Calculated properties

Crystal & Symmetry & Case & Method & γ_surf [J/m2] \\
\hline
WPt & Pmma & (011) surface & PBE & 2.5 \\